Within r²SCAN+U+rVV10, RbFeCl4 in Cmcm, #63 is found to have a ρ of 2.91 g/cc and an E$_{compound}$ − E$_{competing}$ phases of 61 meV atom⁻¹.
Within r²SCAN+U+rVV10, Fe$_3$O$_8$Sr$_3$ in Cm is found to have a ρ of 5.30 g/cc and an E$_{compound}$ − E$_{competing}$ phases of 25 meV atom⁻¹.
Within r²SCAN+rVV10, BaThAs2 in P63/mmc is found to have a ρ of 6.85 g/cc and an atomization energy per atom of 5.26 eV per atom.
As$_2$CaMn$_2$ in P$\bar{3}$m1 was studied in r²SCAN+rVV10, where its ρ equals 4.69 g/cc, its E$_{compound}$ − E$_{competing}$ phases equals -162 meV atom⁻¹ and its atomization energy per atom equals 3.96 eV per atom.
Within r²SCAN+U, Al$_2$CoCs$_2$O$_5$ in R$\bar{3}$m is found to have a ρ of 3.35 g/cc and an E$_{compound}$ − E$_{competing}$ phases of 168 meV atom⁻¹.
Fe$_6$GaZn in R$\bar{3}$m was studied in r2SCAN, where its ρ equals 8.00 g/cc, its E$_{compound}$ − E$_{competing}$ phases equals 63 meV atom⁻¹, its atomization energy per atom equals 4.05 eV per atom and its D(E$_F$) equals 0.72 per eV per atom.
C$_2$CoU in P4/nmm was studied in r2SCAN, where its ρ equals 12.06 g/cc, its atomization energy per atom equals 6.52 eV per atom and its D(E$_F$) equals 0.58 per eV per atom.
Within optB86b-vdW, 1T-CNb$_2$S$_2$ in P$\bar{3}$m1 is found to have a ρ of 5.46 g/cc and a D(E$_F$) of 0.28 per eV per atom.
TaIrSb in Pnma was studied in PBE, where its ρ equals 15.40 g/cc, its E$_{compound}$ − E$_{competing}$ phases equals 455 meV atom⁻¹, its atomization energy per atom equals 6.05 eV per atom and its D(E$_F$) equals 0.82 per eV per atom.
Within PBEsol, K$_2$NbP$_2$ in Ibam is found to have a ρ of 2.65 g/cc and a D(E$_F$) of 0.26 per eV per atom.
LiGaSi in P63mc was studied in r2SCAN, where its ρ equals 3.59 g/cc, its atomization energy per atom equals 3.27 eV per atom and its D(E$_F$) equals 0.016 per eV per atom.
FeNi$_4$Y in Cmmm was studied in PBEsol, where its ρ equals 7.91 g/cc and its D(E$_F$) equals 0.64 per eV per atom.
Within r2SCAN, Ca2GeSiN4 in I-4 is found to have a ρ of 3.92 g/cc, an E$_{compound}$ − E$_{competing}$ phases of 4 meV atom⁻¹ and an atomization energy per atom of 5.10 eV per atom.
H$_2$I$_2$K in P$\bar{4}$m2 was studied in r2SCAN, where its ρ equals 3.39 g/cc, its E$_{compound}$ − E$_{competing}$ phases equals 27 meV atom⁻¹ and its atomization energy per atom equals 2.27 eV per atom.
Within r²SCAN+U+rVV10, Cl$_2$IW in Cmcm is found to have a ρ of 5.35 g/cc and an E$_{compound}$ − E$_{competing}$ phases of 78 meV atom⁻¹.
Cl$_2$K$_4$P$_2$Pd in Ima2 was studied in r²SCAN+rVV10, where its ρ equals 2.52 g/cc and its atomization energy per atom equals 3.29 eV per atom.
Within PBE, YSF in P63/mmc is found to have a ρ of 3.86 g/cc, an E$_{compound}$ − E$_{competing}$ phases of 26 meV atom⁻¹ and an atomization energy per atom of 5.78 eV per atom. As measured, it has a density of 3.97 g/cm³ (hexagonal β, X-ray density).
GaNiPu in P$\bar{6}$2m was studied in r2SCAN, where its ρ equals 11.75 g/cc, its E$_{compound}$ − E$_{competing}$ phases equals -40 meV atom⁻¹, its atomization energy per atom equals 4.08 eV per atom and its D(E$_F$) equals 0.83 per eV per atom.
Mn6NdCa2Si6 in I4/mmm was studied in r2SCAN, where its ρ equals 4.54 g/cc, its E$_{compound}$ − E$_{competing}$ phases equals -16 meV atom⁻¹ and its D(E$_F$) equals 0.48 per eV per atom.
Within PBE, CeNiSn in F-43m is found to have a ρ of 7.72 g/cc and an atomization energy per atom of 4.73 eV per atom.
Within r2SCAN, FeGeMn$_8$ in P4/nmm is found to have a ρ of 6.82 g/cc, an atomization energy per atom of 3.47 eV per atom and a D(E$_F$) of 0.70 per eV per atom.
Fe$_4$P$_{12}$Th in Im$\bar{3}$ was studied in r2SCAN, where its ρ equals 5.83 g/cc, its E$_{compound}$ − E$_{competing}$ phases equals -38 meV atom⁻¹ and its atomization energy per atom equals 4.44 eV per atom.
Cu2LaBS4 in Ama2 was studied in r2SCAN, where its ρ equals 4.69 g/cc and its atomization energy per atom equals 4.79 eV per atom.
Within r²SCAN+rVV10, BaHgSe$_2$ in Pa$\bar{3}$ is found to have a ρ of 6.31 g/cc, an E$_{compound}$ − E$_{competing}$ phases of 45 meV atom⁻¹ and an atomization energy per atom of 3.41 eV per atom.
Within r2SCAN, Bi$_3$PtRhSb in C2/m is found to have a ρ of 11.44 g/cc, an E$_{compound}$ − E$_{competing}$ phases of 111 meV atom⁻¹, an atomization energy per atom of 3.63 eV per atom and a D(E$_F$) of 0.52 per eV per atom.
AsNaRa in P$\bar{6}$2m was studied in r²SCAN+rVV10, where its ρ equals 5.63 g/cc, its E$_{compound}$ − E$_{competing}$ phases equals -63 meV atom⁻¹ and its atomization energy per atom equals 2.93 eV per atom.
Within r²SCAN+U+rVV10, CdFeI4 in I-4 is found to have a ρ of 4.78 g/cc and an E$_{compound}$ − E$_{competing}$ phases of 39 meV atom⁻¹.
N$_2$NbSc in R$\bar{3}$m was studied in r2SCAN, where its ρ equals 6.32 g/cc, its atomization energy per atom equals 6.74 eV per atom and its D(E$_F$) equals 0.36 per eV per atom.
Na4WO5 in P4/n was studied in PBE, where its ρ equals 4.45 g/cc and its atomization energy per atom equals 4.80 eV per atom.
HgSe$_4$SiTl$_2$ in I$\bar{4}$2m was studied in r²SCAN+rVV10, where its ρ equals 7.39 g/cc, its E$_{compound}$ − E$_{competing}$ phases equals -1 meV atom⁻¹ and its atomization energy per atom equals 3.11 eV per atom. In experiments on it, the density is 7.39 g/cm³ (tetragonal, X-ray density).
Within r2SCAN, Fe$_3$IrP$_8$ in P2/m is found to have a ρ of 6.34 g/cc, an E$_{compound}$ − E$_{competing}$ phases of 62 meV atom⁻¹, an atomization energy per atom of 4.50 eV per atom and a D(E$_F$) of 0.14 per eV per atom.
Within PBE, BaI$_2$ (barium iodide) in Cmce is found to have a ρ of 3.61 g/cc, an E$_{compound}$ − E$_{competing}$ phases of 31 meV atom⁻¹ and an atomization energy per atom of 3.30 eV per atom. In experiments on BaI2 (Pnma), the cohesive energy is 3.55 eV per atom (heats of formation). In experiments on BaI2 (orthorhombic, Pnma), the density is 5.15 g/cm³ (298 K).